With DFT (PBEsol), we obtain for B19 WIr [Pmma] a formation enthalpy of -0.32 eV per atom.